Crystal & Symmetry & Theory & Largest local moment [μB] & Magnetization [T] & Magnetic energy difference ΔE = E_other − EFM (lowest-energy other order) [meV per magnetic atom] \\
\hline
Mn3Si2Se6 & P-31c, #163 & r²SCAN & 4.44 & 0.24 & -50 \\